Formula; Symmetry; Case; Theory; Remark; Result
InBr3; C2/m; sheet, 2 layers; r2SCAN+D3(BJ); -; ionization energy 7.59 eV
K2NaSbS4; I-42m; -; r2SCAN meta-GGA; doubtful: the cell and its end members may not have kept one structure; alloy formation enthalpy from the I-43m parent compounds Na₃SbS₄ and K₃SbS₄ -9.995 meV atom⁻¹
Cs₂MgCdBr₆; P-3m1, no. 164; (10-10) surface plane, 13.1 Å thick; DFT-LDA; doubtful: it includes the strain energy of another functional's geometry; surface energy per unit area 0.14 J m-2
Ta₂NbV₃N₆; P-6, no. 174; -; DFT (PBEsol); -; volume 10.3 A^3/atom
CoNiSi₂; Pmm2, no. 25; (110) surface plane, 8.6 Å thick; DFT (PBEsol); -; vacuum work function 4.99 eV
Hf₅N₅SO; Cm, no. 8; -; r2SCAN meta-GGA; -; "avg. distance from O to its 4 NNs 2.215 Å; avg. distance from S to its 4 NNs 2.570 Å"
C49 zirconium disilicide; -; zinc dopant on a silicon site (next to 4 Si and 4 Zr), biaxial ε_∥ = +1.2% on (001), doping level 1/20; r2SCAN meta-GGA; doubtful: it includes the strain energy of another functional's geometry; substitution energy 0.24 eV
Si (elemental silicon); -; (111) surface plane, 12.6 Å slab, dangling bonds saturated with H; r2SCAN meta-GGA; -; surface energy referenced to the bulk and molecular H₂ 0.123 J m-2
Ca3PbF8; Cmmm; Cl substituting for F (next to 3 Ca, 6 F and 1 Pb), 1 in 16; HSE06@PBE; -; "calculated widest band gap in the vicinity of the Fermi level 6.206 eV; calculated gap between the highest occupied and lowest unoccupied levels 6.206 eV"
In₃AlP₄; Pmm2, no. 25; -; DFT (PBE); -; volume 24.9 A^3/atom
CuIn2S4; Fd-3m; -; DFT (PBEsol); -; "a-axis lattice constant 10.45 Å; density 4.912 g/cm3; nearest-neighbor distance averaged over all atoms 2.367 Å; avg. distance from Cu to its 4 NNs 2.272 Å"
Ca3AsPO8; R3m; -; DFT (PBEsol); -; electron band mass 0.50 m0
MoSe₂ (molybdenum(IV) selenide); P2₁/m, no. 11; -; rev-vdW-DF2; -; volume 21.0 A^3/atom
KNaY4Cu2S8; Amm2; -; PBE0+D3(BJ); doubtful: it includes the strain energy of another functional's geometry; alloy formation enthalpy from the Cmcm parent compounds KY₂CuS₄ and NaY₂CuS₄ 2.176 meV atom⁻¹
TiMoN; I-4m2, no. 119; (100) surface plane, 4.2 Å thick; PET-OMAD-S (machine-learned potential); -; surface energy per unit area 1.88 J m-2
YScInN₃; Imm2, no. 44; aluminum dopant on an indium site, sublattice concentration 1/5; DFT (PBE); -; "a-axis lattice constant 3.324 Å; lattice constant b 4.695 Å; c 9.929 Å; average nearest-neighbor distance at the 6-coordinate dopant site 2.294 Å; per-atom volume change ΔV/V_0 -1.486 %"
alpha-germanium(II) telluride; R3m, no. 160; neutral germanium-on-tellurium antisite defect, supercell size: 32 atoms, chemical potential limit: Ge-rich; DFT (PBEsol); doubtful: it includes the strain energy of another functional's geometry; formation energy 1.49 eV
WMoSe₂Te₂; Cm, no. 8; -; GLLB-SC; -; electron band mass 0.52 m0
MnP-type nickel monogermanide; -; (001) surface plane, 8.8 Å thick; DFT (PBEsol); doubtful: it includes the strain energy of another functional's geometry; surface energy per unit area 1.79 J m-2
TiWCP; R3m, no. 160; (11-20) surface plane, 9.4 Å thick; rVV10; -; vacuum work function 4.55 eV
K₂RuMoO₆; P4/mmm, no. 123; neutral interstitial hydrogen atom, cell size N_atoms = 30; DFT (PBE); -; N(E) within ~0.4 eV of E_F 0.318 states/eV per atom
Na2WO4; Fd-3m; neutral W vacancy, 56-atom cell; DFT (PBEsol); -; "mean outward displacement of first-shell atoms from the defect site -0.501 Å; largest displacement magnitude among host-lattice atoms 0.501 Å"
VOCl (vanadium oxymonochloride); Pmmn, no. 59; 2D sheet, 1-layer-thick film; rev-vdW-DF2; -; "N(E) within ~0.2 eV of E_F 0.791 states/eV per atom; spin polarisation in the vicinity of the Fermi level 100 %; maximum site-projected spin moment 1.871 μB"
Pd₂Ni₅; C2/m, no. 12; (100) surface plane, 4.2 Å thick; revPBE; -; vacuum work function 4.45 eV